Computed values

At the r²SCAN level, H_i in low-density a-InGaZnO₄ (ρ = 5.53 g/cm³) (two H–In bonds (1.84 Å, 2.22 Å), first O neighbour of H at 2.64 Å, defect in the -1 charge state) (remark: a learned potential made the glass; this method's wavenumbers just missed their lab check) shows a highest harmonic vibrational frequency of H of 1412 cm^-1 and a QB(H) of -0.46 e.